Simulation summary

compound  space group  system  functional  DOS within ~0.4 eV of E$_{F}$ [states/eV per atom]
trigonal ZrSnPt$_{3}$Se$_{10}$  P3m1  neutral missing Pt atom (site 2 of 3), calculated in a cell of 45 atoms  rVV10  0.359